First-principles data

Formula  Symmetry  System  Theory  Remark  e²qQ/h (⁹¹Zr) [MHz]  EFG asymmetry parameter η  ∫(ρ↑ − ρ↓) dV over the atom's Voronoi cell [electrons]  s-projected spin magnetization within the atom's PAW sphere [electrons]
monoclinic ZrO2  #14  vacancy on the Zr sublattice (V_{Zr}), charge -1, spin 1/2, about C1 symmetry, nucleus: Zr with 7 O at 2.03 to 2.29 Å, 3.13 Å from the atom with the most spin  HSE06  the state is in doubt  21.5  0.87  0.001  -0.001